Relaxed structures from a DFT study of La on Hf's site next to N on O's site in HfO2 (P21/c); on the O site with 4 Hf at a mean 2.20 Å

They can include metastable forms, forms that only their symmetry keeps from distorting, and reference structures, such as a clean host or a free molecule. Many lattices were held, and may come from another functional. Learned potentials proposed many of the starting structures, and made any amorphous part.

A supercell with the defect (47 Hf, 1 La, 1 N and 95 O atoms, charge -1, net moment 1 μB), relaxed in HSE06:
144
Lattice="-4.2489 10.3633 -5.2169 4.2489 10.3633 5.2169 11.0918 -5.1816 -5.2374" pbc="T T T"
La 7.769 5.339 -9.007
O 6.06 6.598 -7.847
O 6.517 3.72 -7.679
O 6.672 9.056 -7.731
O 8.47 0.859 -7.034
O 3.323 6.009 -7.01
O 8.47 11.238 -7.035
O 8.538 6.073 -6.87
Hf 5.08 10.144 -6.76
Hf 5.071 4.966 -6.746
Hf 7.292 2.356 -6.304
Hf 7.296 7.548 -6.294
Hf 2.199 7.554 -6.318
O 3.922 8.618 -6.05
O 9.021 -1.718 -6.034
O 3.903 3.448 -6.028
O 9.013 3.447 -6.034
O -1.234 8.666 -5.999
O 9.019 8.658 -6.023
N 10.738 -3.849 -5.481
O 10.848 1.283 -5.352
O 5.728 1.256 -5.339
O 0.642 6.422 -5.346
O 5.728 6.422 -5.3
O 10.877 6.45 -5.319
O 0.625 11.617 -5.331
O 5.709 11.608 -5.341
O 10.844 11.565 -5.347
O 6.215 3.926 -5.102
O 1.111 9.1 -5.121
O 6.209 9.107 -5.118
O -2.14 12.294 -4.471
O 8.028 1.731 -4.402
O 2.922 6.929 -4.413
O 8.012 6.953 -4.366
O 2.918 12.101 -4.41
O 8.004 12.07 -4.429
Hf 9.755 2.808 -4.156
Hf 9.707 13.125 -4.16
Hf -0.424 13.21 -4.152
Hf 9.762 -2.359 -4.122
Hf 4.653 2.812 -4.143
Hf -0.416 7.953 -4.139
Hf 4.651 7.988 -4.145
Hf 9.76 7.99 -4.144
Hf 4.646 13.162 -4.148
Hf 6.861 0.218 -3.694
Hf 11.993 0.225 -3.713
Hf 1.774 5.394 -3.702
Hf 6.871 5.4 -3.7
Hf 11.977 5.411 -3.712
Hf 1.754 10.571 -3.684
Hf 6.858 10.56 -3.698
Hf 11.986 10.567 -3.716
Hf 6.87 15.761 -3.71
O 8.584 -0.836 -3.425
O 3.503 4.344 -3.447
O 8.594 4.333 -3.439
O 3.506 9.524 -3.443
O 8.591 9.502 -3.422
O 3.493 14.685 -3.432
O 8.585 14.693 -3.449
O -1.417 9.448 -3.325
O 10.407 11.636 -2.754
O 5.298 1.339 -2.725
O 10.405 1.336 -2.741
O 0.2 6.51 -2.721
O 5.311 6.535 -2.72
O 10.4 6.512 -2.732
O 0.208 11.716 -2.708
O 5.31 11.697 -2.734
O 5.299 16.884 -2.736
O 5.784 -1.336 -2.506
O 5.794 3.849 -2.508
O 10.88 3.843 -2.523
O 0.682 3.874 -2.514
O 0.809 9.02 -2.469
O 5.793 9.028 -2.509
O 10.901 9.009 -2.511
O 0.691 14.228 -2.491
O 5.788 14.2 -2.511
O 2.498 0.865 -1.801
O 7.595 0.852 -1.797
O 7.595 6.026 -1.788
O 12.705 6.044 -1.836
O 2.514 6.055 -1.821
O 2.514 11.237 -1.804
O 7.609 11.221 -1.809
O 2.52 16.403 -1.808
Hf 4.215 -0.217 -1.527
Hf -0.893 4.973 -1.517
Hf 4.252 4.994 -1.545
Hf 9.327 4.967 -1.54
Hf -0.861 10.142 -1.477
Hf 9.337 10.145 -1.545
Hf 4.225 10.153 -1.539
Hf -0.904 15.322 -1.525
Hf 4.235 15.321 -1.54
Hf 1.37 2.426 -1.119
Hf 6.439 2.375 -1.089
Hf 11.509 2.365 -1.113
Hf 1.35 7.556 -1.087
Hf 6.449 7.564 -1.09
Hf 11.558 7.554 -1.09
Hf 1.333 12.745 -1.082
Hf 6.444 12.735 -1.091
Hf 1.316 17.901 -1.096
O 3.118 3.494 -0.864
O 8.169 3.437 -0.832
O 13.168 3.464 -0.829
O 3.083 8.628 -0.82
O 8.168 8.63 -0.821
O 3.058 13.821 -0.817
O 4.883 6.449 -0.111
O 9.98 6.436 -0.13
O 4.881 11.618 -0.132
O 0.106 19.301 -0.042
O 10.448 3.926 0.098
O 0.239 3.981 0.101
O 5.398 3.95 0.1
O 0.238 9.112 0.119
O 5.374 9.117 0.091
O 10.463 9.117 0.099
O 0.254 14.269 0.118
O 5.364 14.284 0.102
O 2.078 6.914 0.801
O 7.181 6.921 0.806
O 12.251 6.948 0.823
O 2.084 12.083 0.801
O 7.178 12.095 0.806
O 2.062 17.274 0.805
Hf 3.807 7.984 1.062
Hf 8.905 7.991 1.072
Hf 3.792 13.171 1.076
Hf 6.023 5.404 1.527
Hf 6.005 10.582 1.517
O 2.652 4.371 1.787
O 2.599 9.483 1.764
O 7.734 9.499 1.8
O 2.619 14.673 1.808
O 4.453 6.525 2.498
O 4.448 11.71 2.454
O 4.935 9.024 2.67
Hf 3.317 10.076 3.647
